Simulation summary

PBEsol ΔSCF on r2SCAN geometries gives a F–vacancy defect pair (F$_\text{O}$–v$_\text{Ti}$) in antiferrodistortive SrTiO$_{3}$ (charge -3, on the O site with 2 Ti at 1.96 Å and 4 Sr at 2.67 to 2.85 Å, atom: Sr with 1 F at 2.54 Å and 11 O at 2.63 to 3.01 Å, 2.5 Å from the defect) (remark: such values missed their lab check, which had only other elements) a core-level Sr 3d binding-energy shift (relative to the perfect crystal) of 0.18 eV.
PBEsol ΔSCF on r2SCAN geometries predicts that a Si–Sr defect pair (Si$_\text{Zr}$–Sr$_\text{Zr}$) in monoclinic ZrO$_{2}$ (charge -2, atom: Sr with 7 O at 2.26 to 2.53 Å, part of the defect) (remark: such values missed their lab check, which had only other elements) has a core-level Sr 3d binding-energy shift (relative to Sr on Zr's site at charge -2) of 0.42 eV.
r2SCAN ΔSCF predicts that a Nb–Sr defect pair (Nb$_\text{Hf}$–Sr$_\text{Hf}$) in monoclinic HfO$_{2}$ (charge -1, atom: Sr with 7 O at 2.28 to 2.47 Å, part of the defect) (remark: such values missed their lab check, which had only other elements) has a core-level Sr 3d binding-energy shift (relative to Sr on Hf's site at charge -2) of 0.37 eV, an initial-state part of the Sr 3d shift (relative to Sr on Hf's site at charge -2) of 0.37 eV and a final-state (screening) part of the Sr 3d shift (relative to Sr on Hf's site at charge -2) of 0.00 eV.